Simulation summary

TaN (tantalum(III) nitride) (No. 187), B at a vacancy trap on the Ta sublattice, 2-fold N-coordinated B, relative to the defect-free host, chemical potentials of α-rhombohedral B and pure Ta | RPBE on rescaled r2SCAN geometries (remark: not checked against measurements) | heat of solution without zero-point correction: 4.58 eV